Calculated properties

We ran rev-vdW-DF2 on pseudomorphic Nb on Rh(111) (remark: the same calculation in r2SCAN+rVV10 missed its lab check on wetting; the program warned about an electronic state) and found that its cohesive energy per atom of the first monolayer on the substrate, including film–substrate bonding, vs. free atoms (positive = bound) is 7.27 eV.
We ran PBE0-D3(BJ) on r²SCAN+rVV10 geometries on the reaction Si-N + H2S → Si-SH + H-N of one molecule with one Si-N bond in amorphous SiCN:H dielectric whose H atomic fraction is 39% (represented by Si36N22C28H54) (at one 1.79 Å bond picked for a low product, with the attacked Si bonded to 4 N, and the leaving N to 3 Si at angles of 112° and 127° to the bond) (remark: the same calculation in r2SCAN+rVV10 missed its lab check on reaction energies; the glass is a bond-switching model) and found that its energy of reaction from the separated gas molecule and glass, negative when energetically favored is -1.31 eV.
We ran HSE06 hybrid DFT on an O vacancy with added 2 H near the interface of orthorhombic Hf0.5Zr0.5O2(100) on amorphous SiO2 (0.3 Å into the orthorhombic Hf0.5Zr0.5O2 from interface 1) (remark: one site in one model) and found that its total spin magnetic moment (q = +2) is 0.00 μB.
When hydrogen adatom on a single layer of InSe in vacuum, with no substrate is calculated with HSE06 hybrid DFT (remark: the same atoms are lower as another defect; such sites, shapes and spins missed their lab check), the Δz of H above the outermost atomic plane (q = 0) is 1.23 Å, the Bader net charge on hydrogen in charge state 0 is -0.06 e, the net spin polarization N_↑ − N_↓ in the -1 charge state is 0.0 μB, the nearest-neighbor distance of the H atom (to In) in the -1 charge state is 1.73 Å, the Δz of H above the outermost atomic plane (q = -1) is 2.42 Å and the Bader net charge on hydrogen in charge state -1 is -0.34 e.
We ran DD-PBE0 on HSE06 geometries on a vacancy of O next to interstitial H in monoclinic ZrO2 [P21/c] (charge -2, spin 1/2, on the O site with 4 Zr at a mean 2.21 Å, about C1 symmetry, nucleus: Zr with 1 H at 2.07 Å and 6 O at 2.07 to 2.31 Å, 3.27 Å from the atom with the most spin) (remark: hardly checked against measurements for such a metal; the orbital term is left out, and may be large; the isotropic part lacks core polarization) and found that its ⁹¹Zr anisotropic hyperfine coupling constant b (A∥ = a + 2b) is 4.30 MHz.
We ran HSE06 ΔSCF on an O atom (bonded to 1 Al at 1.78 Å, 1 Ga at 1.84 Å and 1 Zn at 2.03 Å; 3.4 Å from the defect's centre; 1.2 Å into the amorphous InGaZn4O7 from the interface) at an O vacancy with added NH (charge 0; at the interface) in a stack of amorphous Al2O3/amorphous InGaZn4O7 heterostructure (remark: atoms' shifts narrowly missed their lab check; one small model of the interface; includes a wider rearrangement of the stack; atoms move off their sites) and found that its ΔEB(O 1s) referenced to the average line position inside the a-InGaZn4O7 layer without the defect is -0.14 eV.
When (1,3-cyclohexadiene)(p-cymene)ruthenium adsorbed on β-Si3N4(0001) with 6.0 OH/nm² and 6.0 NH/nm² (1.50 nm² cell) is calculated with r²SCAN+rVV10 (remark: not checked against measurements; the slab has a lower form), the non-dissociative adsorption energy (negative if bound) is -0.88 eV.
We ran rev-vdW-DF2//r²SCAN+rVV10 on the reaction O(surface) + 2 HBr(g) → 2 Br(surface) + H2O(g) on reconstructed bare β-Ga2O3(010) after substitution of Br for O (0.7 O sites per nm², 2 Br per site) (1.37 nm² cell) (remark: not checked against measurements; a rebuilt layer, which a real surface needn't reach) and found that its mean energy change of the reaction on going from zero to this coverage is -2.94 eV.
When Ag migration by the interstitial mechanism in W2C [P-31m] is calculated with optB86b-vdW on r²SCAN geometries (remark: not checked against measurements), the in-plane migration barrier, (001) plane is 1.55 eV, the upper bound on the 3D migration barrier is 3.50 eV and the dissolution energy of Ag at the rate-limiting saddle point (reference: bulk silver) is 7.33 eV.
When the encounter complex in the gas-phase protolytic reaction of MoF6 with N2H4 yielding Mo(NH2NH)F5 and HF (singlet) is calculated with ωB97M-V//ωB97X-D3(BJ) (remark: not checked against measurements), the H_rel (298 K, separated reactants as zero) is -77.4 kJ mol⁻¹.
We ran RPBE on rescaled rev-vdW-DF2 geometries on inward C diffusion at Ru(10-10) (1.4 C atoms/nm², from its most stable site on the surface to that up to 2.15 Å deep) (remark: a lower route may have been missed) and found that its effective barrier for the overall process, ZPE not included is 0.88 eV.
We ran scalar-relativistic LDA on an isolated neutral Ga–Zr atom pair (lowest electronic state found, head-on collision, by centre-of-mass energy) (remark: not checked against measurements) and found that its classical turning point at 1000 eV is 0.610 Å and its classical turning point at 3000 eV is 0.4307 Å.
We ran HSE06-D3(BJ)//r²SCAN+rVV10 with a ωB97M-V cluster correction on the etch step (*Si)(*SiH)2SiCl + H2O(g) → (*Si)(*SiH)SiCl(OH) + *SiH2 (H2O breaking the Si-Si chain bond) on Si(110), with one H on each top Si atom (1.25 nm² cell) (remark: not checked against measurements) and found that its initial-state adsorption energy Ead (negative for binding) is -0.17 eV and its energy of reaction (infinitely separated reactants to product) is 0.47 eV.
When an In atom (neighbours O at 2.14, 2.19, 2.21 and 2.27 Å; H at 1.84 Å; nearest metal Ga at 3.13 Å; 1.84 Å from the defect) at an O vacancy holding one H (charge +1; as H on metal; the missing O was bonded to 2 In, 1 Ga and 1 Zn; nearest metals In at 2.1 Å, In at 2.3 Å, Ga at 2.3 Å, Zn at 3.0 Å and Zn at 3.4 Å) in amorphous indium gallium zinc oxide with an atomic ratio of In:Ga:Zn = 2:1:3 is calculated with r2SCAN meta-GGA (remark: not checked against measurements; a learned potential made the glass; without the cell's charged background, about 0.2 eV higher per unit of positive charge; with the core hole its sign may differ), the initial-state In 1s binding energy relative to the average for indium in the defect-free film is 0.41 eV and the defect-induced initial-state shift in the In 1s binding energy of the same atom is 0.10 eV.
We ran optB86b-vdW on a parallel bilayer of H-MoTe2 sliding from AbA BcB to AbA CaC stacking (under a vertical pressure of 1 GPa, sites lettered from the bottom, anions in capitals) (remark: not checked against measurements; sensitive to the choice of valence shells) and found that its interlayer sliding barrier is 31.95 meV per unit cell, its energy barrier per unit area for interlayer sliding is 2.981 meV Å⁻² and its maximum lateral force per unit area during interlayer sliding is 742 MPa.
We ran r²SCAN+rVV10 on a 5-layer stack of MoS2 in AbA BcB CaC AcA BaB stacking (sites lettered from the bottom, anions in capitals) (remark: not checked against measurements) and found that its interlayer E_bind (per interface) is 22.19 meV Å⁻², its change in electrostatic potential from the bottom vacuum to the top vacuum is -56.6 mV and its vertical 2D polarization (up is positive) is -0.501 pC/m.
We ran HSE06 hybrid DFT on HfO2 with the monoclinic P21/c structure, Mn acceptors on 3.12% of the cation sublattice, O-site vacancies (1.56%) providing charge compensation (stress-free, one quasi-random Hf31MnO63 cell) (remark: not checked against measurements) and found that its theoretical Eg (counting any defect levels) is 4.13 eV.
When the H interstitial (H(i)) in carbon [Fd-3m] is calculated with HSE06 hybrid DFT (remark: not checked against measurements), the ZPL (e⁻ capture at q = +1) is 3.75 eV, the reorganisation energy λ for electron capture by a centre of charge +1 is 1.29 eV, the average vibrational quantum for electron capture by a centre of charge +1 is 108 meV, the lower bound on the Huang–Rhys factor S for electron capture in charge state +1 is 11.9, the classical barrier for nonradiative electron capture in the +1 charge state is 1.18 eV and the luminescence band maximum for radiative capture of an electron by the defect with charge +1 is 2.47 eV.
When chlorine transfer from adsorbed SiCl2OCH(CH2N(CH3)2)(CH3) to the Si-terminated (111) face of NiSi2 (forming SiClOCH(CH2N(CH3)2)(CH3)* + Cl*) is calculated with harmonic transition-state theory on rev-vdW-DF2 (remark: this method missed its lab check on barriers), the log10 k_fwd (s⁻¹) at 200 °C is 3.9, the log10 k_fwd (s⁻¹) at 300 °C is 5.5, the log10 k_fwd (s⁻¹) at 400 °C is 6.7 and the log10 of the reverse rate constant in s⁻¹ at 300 °C, per site at unit coverages is 7.4.
When an O atom (bonded to 2 In and 2 Zn; 3.83 Å from the defect) at an O vacancy (charge +2; the missing O was bonded to 1 In, 1 Ga and 1 Zn; nearest metals Zn at 2.2 Å, Ga at 3.0 Å, Zn at 3.4 Å, In at 3.4 Å and Zn at 3.4 Å) in low-density amorphous InGaZnO4 (5.24 g/cm³) is calculated with HSE06 on r²SCAN geometries (remark: such values missed their lab check; a learned potential made the glass; the structure isn't a minimum in HSE06; includes a lasting rearrangement of the glass), the ¹⁷O QCC (C_Q) is 2.53 MHz.
We ran rev-vdW-DF2//r²SCAN+rVV10 on the reaction S(g) → S(surface) on S/Al(111) with 4.8 S atoms nm⁻² adsorbed on the originally clean surface (0.83 nm² cell) (remark: r2SCAN+rVV10 missed its lab check) and found that its mean energy change of the reaction on going from zero to this coverage is -4.94 eV.
We ran LAK on r²SCAN geometries on an In atom (neighbours O at 2.12, 2.12, 2.13, 2.16 and 2.30 Å; nearest metal Zn at 2.86 Å; 4.74 Å from the defect) at an O vacancy (charge +1; the missing O was bonded to 2 In and 2 Zn; nearest metals Zn at 1.8 Å, Zn at 2.3 Å, In at 2.4 Å, In at 2.6 Å and Zn at 2.8 Å) in amorphous In-Zn oxide (In:Zn = 1:3) (remark: not checked against measurements; a learned potential made the glass; it may ionize in a larger cell; the isotropic part lacks core polarization; this form is never the stable one in HSE06) and found that its Fermi contact term for ¹¹⁵In is 150 MHz, its ¹¹⁵In hyperfine interaction along the principal axis of weakest coupling is 148 MHz, its principal ¹¹⁵In hyperfine coupling constant of intermediate magnitude is 148 MHz and its principal hyperfine parameter Aii of ¹¹⁵In (largest in magnitude) is 154 MHz.
We ran HISS on a Pd substitutional on Al (PdAl) in α-alumina (net spin 2 μB at charge -1 and 1 μB at charge -2) and found that its configuration-coordinate difference ΔQ between the q = -1 and q = -2 equilibrium geometries is 2.77 amu^½ Å and its largest atom displacement on changing charge state, -1/-2 is 0.22 Å.
We ran r2SCAN meta-GGA on interstitial O near the a-HfO2/a-InGaZn4O7 interface (3.3 Å into the amorphous InGaZn4O7 from interface 1, bonded to 1 O + 2 Zn at charge 0, bonded to 1 Hf + 3 Zn at charge -2, Fermi level at the VBM of amorphous InGaZn4O7, against O2 molecules) (remark: one site in one model; not checked against measurements) and found that its formation energy for a defect charge of 0 is 0.98 eV.